Simulation summary

When an ordered monolayer of the carboxylic acid C12H22O2 (R-COOH → RCOO* + ½ H2, R = undec-10-enyl) on clean Ta(110) (coverage 4.35 molecules nm⁻², 1 per surface cell) is calculated with r2SCAN+rVV10 on rev-vdW-DF2 geometries (remark: not checked against measurements), the substrate work function before coating is 5.01 eV.